Mo substituting for Sc at the Σ11 (113)[1-10] symmetric tilt grain boundary in L12 Al3Sc, 0.9 solute atoms per nm² by DFT-PBEsol (remark: not checked against measurements) -> segregation energy at the most favourable site relative to the corresponding bulk Al3Sc site, negative if bound -0.76 eV